{"compound": "C6H4MoN6O8Zn2", "space_group": "I-42m", "method": "r2SCAN", "powder SHG coefficient [pm/V]": 0.23, "maximum second-order NLO coefficient d for co-polarized fundamental and SH waves [pm/V]": 0.32, "nonlinear optical Miller delta δM [pm/V]": 0.084}
{"compound": "SrZnSi", "space_group": "No. 194", "method": "HSE06+SOC", "a-axis electrical conductivity per relaxation time σ/τ of the undoped material at 300 K [×10¹⁸ per Ω m s]": 42, "a-axis electrical conductivity per relaxation time σ/τ of the undoped material at 600 K [×10¹⁸ per Ω m s]": 47, "a-axis electrical conductivity per relaxation time σ/τ of the undoped material at 900 K [×10¹⁸ per Ω m s]": 55, "undoped conductivity σ along lattice vector c divided by scattering time τ at 300 K [×10¹⁸ per Ω m s]": 9.0, "undoped conductivity σ along lattice vector c divided by scattering time τ at 600 K [×10¹⁸ per Ω m s]": 11, "undoped conductivity σ along lattice vector c divided by scattering time τ at 900 K [×10¹⁸ per Ω m s]": 13}
{"compound": "NaGdCl4", "space_group": "P-1", "system": "at 300 K", "method": "r2SCAN+rVV10", "cubic-to-harmonic force ratio in percent at classical thermal displacements": 22, "percentage of the inverse lifetime of heat-carrying phonons due to four-phonon collisions": 15, "100 × κC/(κP + κC)": 27}
{"compound": "Sr6P3N", "space_group": "R-3", "method": "r2SCAN+rVV10", "phonon free energy Fph(50 K) [meV atom⁻¹]": 29, "phonon free energy Fph(100 K) [meV atom⁻¹]": 25, "phonon free energy Fph(200 K) [meV atom⁻¹]": 4, "phonon free energy Fph(298 K) [meV atom⁻¹]": -28, "phonon free energy Fph(600 K) [meV atom⁻¹]": -169, "phonon free energy Fph(1000 K) [meV atom⁻¹]": -415}
{"compound": "ZnTa2O6", "space_group": "Imm2", "system": "at 300 K", "method": "r2SCAN", "lattice thermal conductivity along the a axis within a single 100 nm grain [W m-1 K-1]": 4.3, "b-axis lattice thermal conductivity of a single 100 nm grain [W m-1 K-1]": 4.2, "lattice contribution to the thermal conductivity along c within one grain of size 100 nm [W m-1 K-1]": 2.6}
{"compound": "CrPSe3S", "space_group": "No. 12", "system": "T = 300 K", "method": "r2SCAN+rVV10", "lattice contribution to the thermal conductivity [W m-1 K-1]": 4.3, "isotopically pure lattice thermal conductivity [W m-1 K-1]": 4.4, "lattice thermal conductivity of a polycrystal with 100 nm grains [W m-1 K-1]": 2.5, "lattice heat diffusivity [mm²/s]": 2.7, "volumetric heat capacity at constant volume [MJ/(m³ K)]": 1.61, "heat-capacity-weighted anharmonic linewidth-to-frequency ratio in percent": 0.90}
{"compound": "LaBiO2Te", "space_group": "No. 107", "method": "r2SCAN", "frequency of the strongest IR mode [cm^-1]": 249, "infrared intensity IIR of the strongest IR-active phonon [km/mol]": 3511, "infrared intensity sum [km/mol]": 5934, "highest polar LO phonon frequency [cm^-1]": 495}
{"compound": "Pd5ZnP", "space_group": "No. 123", "method": "r2SCAN", "square root of the per-axis mean-square displacement (MSD) of Pd at 298 K [Å]": 0.084, "square root of the per-axis mean-square displacement (MSD) of Zn at 298 K [Å]": 0.097, "square root of the per-axis mean-square displacement (MSD) of P at 298 K [Å]": 0.075}
{"compound": "GaCr3TiSe8", "space_group": "R3m", "system": "at 600 K", "method": "r2SCAN", "phonon thermal conductivity along the a axis [W m-1 K-1]": 4.1, "κ_lat (b axis) [W m-1 K-1]": 4.1, "lattice thermal conductivity along the c axis [W m-1 K-1]": 3.7}
{"compound": "CuMgP2O7", "space_group": "No. 2", "method": "r2SCAN", "square root of the per-axis mean-square displacement (MSD) of Cu at 298 K [Å]": 0.088, "square root of the per-axis mean-square displacement (MSD) of Mg at 298 K [Å]": 0.077, "square root of the per-axis mean-square displacement (MSD) of P at 298 K [Å]": 0.064, "square root of the per-axis mean-square displacement (MSD) of O at 298 K [Å]": 0.089}
{"compound": "BiInTe2", "space_group": "No. 160", "system": "free carriers (electrons)", "method": "HSE06+SOC", "peak thermoelectric power factor per relaxation time at 300 K [×10¹⁰ W/(m K² s)]": 17, "peak thermoelectric power factor per relaxation time at 600 K [×10¹⁰ W/(m K² s)]": 57, "peak thermoelectric power factor per relaxation time at 900 K [×10¹⁰ W/(m K² s)]": 89}
{"compound": "K2MnO4", "space_group": "No. 62", "method": "r2SCAN+U", "square root of the per-axis mean-square displacement (MSD) of K at 298 K [Å]": 0.145, "square root of the per-axis mean-square displacement (MSD) of Mn at 298 K [Å]": 0.110, "square root of the per-axis mean-square displacement (MSD) of O at 298 K [Å]": 0.168}
{"compound": "CsMgBr3", "space_group": "No. 194", "method": "r2SCAN+rVV10", "formation energy per atom [eV atom⁻¹]": -1.91}
{"compound": "BaScSe2F", "space_group": "P4/mmm", "system": "at 600 K", "method": "r2SCAN", "median mean free path of heat-carrying phonons [nm]": 3.8, "median velocity of the phonons responsible for heat conduction [km/s]": 2.7, "median phonon scattering time for heat-carrying modes [ps]": 1.0}
{"compound": "ZnSn(BO3)2", "space_group": "R-3", "method": "r2SCAN", "calculated minimum vertical gap between the valence and conduction bands [eV]": 4.35, "bandgap calculated with spin–orbit coupling (SOC) [eV]": 3.90}
{"compound": "ScNiP", "space_group": "No. 62", "system": "valence-band holes", "method": "HSE06+SOC", "thermoelectric power at 300 K and a carrier density of 1e+18 cm⁻³ [uV/K]": -25, "thermoelectric power at 300 K and a carrier density of 1e+19 cm⁻³ [uV/K]": -6, "thermoelectric power at 300 K and a carrier density of 1e+20 cm⁻³ [uV/K]": 66, "thermoelectric power at 300 K and a carrier density of 1e+21 cm⁻³ [uV/K]": 13}